Calculated properties

cleavage of the HfClBr2–Br bond in gas-phase HfClBr3 was studied in CCSD(T)//ωB97X-D3(BJ) (remark: not checked against measurements), where its energy required to break the bond at T = 0 K equals 4.50 eV. Within PBEsol on HSE06 geometries, C substituting for Al (CAl) in AlN (charge +2, spin 1/2, about Cs symmetry, nucleus: Al with 4 N at 1.89 to 1.90 Å, 4.61 Å from the atom with the most spin, mean of 2 alike) (remark: the isotropic part lacks core polarization) is found to have a ²⁷Al Fermi contact coupling A_iso of 4.28 MHz and an axial part b of the aluminum-27 hyperfine interaction (A∥ = A_iso + 2b) of 1.54 MHz. Bi on Si's site next to Ga on Si's site in diamond cubic Si [Fd-3m] (charge 0, atom: Bi with 3 Si at 2.61 Å and 1 Ga at 2.67 Å, part of the defect) was studied in PBEsol ΔSCF on r2SCAN geometries (remark: such values missed their lab check, which had only other elements; one k-point can split like atoms by about 0.3 eV; the frozen core may make Bi's shifts too large), where its Bi 4f binding energy minus that of bismuth substituting for silicon in charge state +1 equals -0.56 eV. Tricarbonyl(1,3-cyclohexadiene)ruthenium adsorbed on a full inhibitor layer of acetic acid (bound by AcOH + OH* → C2H3O2* + H2O; 0.7 per nm²) on methylated amorphous SiO2 (a model of SiOCH), with 2.8 Si-CH3 and 1.4 OH per nm² (1.45 nm² cell) was studied in optB88-vdW//r2SCAN+rVV10 (remark: not checked against measurements; one patch of a glass that a learned potential made; the slab may have a lower form), where its energy change on adsorption of the intact molecule (negative if bound) equals -0.77 eV. Within r2SCAN with half a core hole, the O atom (of those within 4 Å) whose 1s level changes most at an O vacancy (charge +2) in amorphous In-Ga-Zn oxide (In:Ga:Zn = 3:1:2) (remark: such values missed their lab check; a learned potential made the glass; some sites include a lasting rearrangement of the glass) is found to have an O K-edge absorption centroid (528–548 eV, 1 eV broadening, calibrated to the measured ZnO peak, maximum over 16 sites) of 539.29 eV, an O K-edge NEXAFS centroid variability between sites (1 SD, n = 16) of 0.34 eV, an E_onset(defect) − E_onset(defect-free) for the O K edge of the same atom, averaged over 16 sites of -0.05 eV, a minimum signed shift among 16 sites of the O K-edge NEXAFS onset from that of the same atom in the defect-free cell of -0.68 eV, a shift in the O K-edge onset energy relative to the same atom in the defect-free structure, highest value among 16 sites of 0.65 eV and a 1σ width of the distribution of O K-edge absorption onset shifts over 16 sites of 0.45 eV. gaseous NF2Cl (name: chlorodifluoroamine) was studied in binary-encounter-Bethe (BEB) theory on Hartree-Fock orbitals with an ωB97M-V threshold (remark: not checked against measurements), where its total electron-impact ionization cross section at 200 eV equals 5.45 Å², its total electron-impact ionization cross section at 500 eV equals 3.48 Å² and its total electron-impact ionization cross section at 1000 eV equals 2.19 Å². the reaction cyclo[CH(SiI3)CHCHCHCH]* → cyclo[CH(SiI2)CHCHCHCH]* + I* on Si-terminated NbSi2(10-12) was studied in RPBE//rev-vdW-DF2 (remark: not checked against measurements; a bond is so stretched that an adsorbate may be little more than its pieces), where its reaction energy relative to isolated adsorbed species, without coadsorbate interactions equals -1.25 eV. normal In-O bond near the interface of a-Al2O3 on a-InGaZnO4 (2.0 Å into the amorphous InGaZnO4 from interface 1, total charge 0, reaction: In-O + NH3 → In-NH2 + H-O) was studied in RPBE (remark: one path at one site in one model; the bonds that change differ from those named; an end point may not be fully relaxed; more than one step, with one saddle converged; not checked against measurements), where its energy at the top of the minimum-energy path relative to the unreacted neutral site and isolated NH3 equals 2.09 eV. NH3(ads) on Ir(111) with an initial EtCp coverage of 1.9 per nm² (lateral cell area: 1.61 nm²) was studied in rev-vdW-DF2, where its net charge of the adsorbed species by Bader analysis equals 0.19 e, its change in work function due to adsorption equals -0.24 eV and its top harmonic vibrational frequency of the adsorbed species equals 3419 cm-1. Within B3LYP-D4/C-PCM, the intermediate in the aqueous cleavage of the Si-H bond of Si(OSiH3)2(SiH3)-H (a cluster model of silicon's native oxide) by water (3 further explicit waters, in pure water, associative path; at this point: adduct) is found to have a distance between the central Si and the leaving H of 1.497 Å. Within HSE06 on r2SCAN+rVV10 geometries, wurtzite-type Al0.67Sc0.33N substituted with beryllium on 12.5% of the cation sites and compensating nitrogen vacancies on 4.17% of the nitrogen sites (σ = 0, Al26Sc16Be6N46 SQS (one configuration), homogeneous P reversal, wurtzite → h-BN-like → inverted wurtzite) is found to have a calculated E_g (at the transition state) of 1.55 eV. Within ωB97M-V//PBE0-D3(BJ), gaseous MoCl4(NCMe)2 (NCMe: acetonitrile) is found to have a ΔE(BS singlet − triplet) of 31.8 kJ/mol. An O atom (neighbours Ga at 1.87 Å (which has 3 O), Zn at 2.04 Å (4 O), Zn at 2.04 Å (4 O), Zn at 2.14 Å (4 O); 3.43 Å from the defect) at an O vacancy (charge +1; the missing O was bonded to 1 Ga and 3 Zn; nearest metals Ga at 1.7 Å, Zn at 1.8 Å, Zn at 2.8 Å, Zn at 2.8 Å and Zn at 3.1 Å) in Ga-Zn-O in the amorphous phase (Ga:Zn at. ratio 1:5) was studied in LAK on r2SCAN geometries (remark: not checked against measurements; a learned potential made the glass; this form is never the stable one in HSE06), where its isotropic hyperfine interaction constant of the ¹⁷O nucleus equals -38.1 MHz, its ¹⁷O hyperfine tensor eigenvalue closest to zero equals -28.1 MHz, its ¹⁷O hyperfine tensor eigenvalue of second-largest magnitude equals -28.4 MHz and its ¹⁷O hyperfine coupling A_zz (largest-magnitude principal value) equals -57.9 MHz. [TiBr(OH)3(H2O)2](aq) (distorted O_h, singlet) → [TiBr(OH)3(H2O)](aq) (TBP, singlet) (balancing H2O in the liquid state) was studied in PBE0-D3(BJ)/SMD//B3LYP-D4 with no outer waters (remark: not checked against measurements), where its standard Gibbs energy change at 25 °C equals 5.7 kJ/mol. A vacancy of O in rutile TiO2 [P42/mnm] (charge 0, spin 1, about C1 symmetry, nucleus: O with 3 Ti at 1.87 to 2.03 Å, 2.03 Å from the atom with the most spin, the higher in isotropic coupling's size of 2 such) was studied in DD-PBE0 on HSE06 geometries, where its isotropic ¹⁷O hyperfine constant A_iso equals 2.65 MHz, its electron–nuclear dipolar coupling constant T for ¹⁷O (A∥ = A_iso + 2T) equals -1.20 MHz, its C_Q(¹⁷O) equals 1.25 MHz and its spin-up minus spin-down electron count in the atom's Voronoi cell equals 0.012 electrons. SrGeO3 (structure type: defect pyrochlore) (stress-free, space group Fd-3m) was studied in r2SCAN+rVV10 (remark: not checked against measurements; the defect-pyrochlore cell's phonons weren't tested), where its average bond length d_av of Sr equals 2.495 Å, its ECoN(Sr) equals 6, its average bond length d_av of Ge equals 1.918 Å and its ECoN(Ge) equals 6. An In atom (bonded to 6 O; 3.51 Å from the defect) at interstitial H (charge -1; as H on metal; nearest metals In at 2.0 Å, In at 2.1 Å, Zn at 2.4 Å, Zn at 2.6 Å and Zn at 2.7 Å) in In-Zn-O in the amorphous phase (In:Zn at. ratio 1:3) was studied in r2SCAN (remark: not checked against measurements; a learned potential made the glass; usually not the lowest form at this charge; without the cell's charged background, about 0.2 eV higher per unit of positive charge; with the core hole its sign may differ), where its initial-state chemical shift of the In 1s binding energy from its mean in the defect-free film equals -0.12 eV and its initial-state ΔBE(In 1s) vs. the same atom without the defect equals -0.09 eV. Within PBEsol on r2SCAN+rVV10 geometries, a shorted capacitor of wurtzite AlN (0001) between Pt(001) electrodes (8 cation planes thick, fcc Pt strained to fit the film, abrupt single-domain model) (remark: the same calculation in r2SCAN+rVV10 missed its lab check; includes any change in the interface's bonding) is found to have a switching-induced shift of the electron injection barrier (P away from minus toward the electrode) of -0.14 eV. Within DD-RSH-CAM, P substituting for S (PS) in wurtzite CdS [P6_3mc] is found to have a nearest-neighbour P–Cd distance, charge state 0 of 2.52 Å, a P displacement from the ideal lattice site, charge state 0 of 0.08 Å, a nearest-neighbour P–Cd distance, charge state -1 of 2.47 Å and a P displacement from the ideal lattice site, charge state -1 of 0.03 Å. V on C's site in C [Fd-3m] (charge -1, 2 unpaired electrons, no free-carrier scattering, 1e20 defects/cm³) was studied in r2SCAN + T-matrix and Boltzmann transport (remark: this method missed its lab check on dopants that give free carriers; leaves out scattering by the defect's spin or reorientation), where its phonon thermal conductivity at 200 K equals 930 W/m-K, its phonon thermal conductivity at 400 K equals 471 W/m-K and its phonon thermal conductivity at 600 K equals 406 W/m-K. gaseous GeF2Br2⁻ (doublet, anion of: dibromodifluorogermane) was studied in ωB97X-D3(BJ), where its germanium–fluorine distance (centre to ligand) equals 1.765 Å, its germanium–bromine distance (centre to ligand) equals 2.512 Å, its ∠Br–Ge–Br equals 153 deg, its Br–Ge–F valence angle equals 99 deg and its ∠F–Ge–F equals 99 deg. Ca-substituted perovskite SrTiO3 (7 Ca on Sr sites per 8 formula units) (unstressed Pm structure, one quasi-random configuration, a ≤ b ≤ c in pseudocubic notation) was studied in PBEsol (remark: not checked against measurements; functionals disagree on how polar it is; the cell is polar, so this may be a frozen ferroelectric's response; omits the quantum motion that keeps real SrTiO3 non-polar; includes local shifts around the defects), where its point-charge polarization with formal ionic charges equals 7.2 μC/cm². Within ωB97M-V//r2SCAN+rVV10, the reaction Sr* + 2 F* + CH4(g) → Sr vacancy + SrF(CH3)(g) + HF(g) at a top Sr atom (originally bonded to 7 F) on (111) facet of SrF2 (A = 1.29 nm² per surface cell) (remark: r2SCAN+rVV10 missed its lab check on which materials etch) is found to have a net reaction energy per atom removed of 9.59 eV. the Σ3 (7 7 -11)/(-5 -5 13)[1-10] asymmetric tilt grain boundary in fcc Cu was studied in r2SCAN (remark: a lower structure may exist), where its maximum interstitial hole radius (hole center to nearest nucleus) equals 1.91 Å.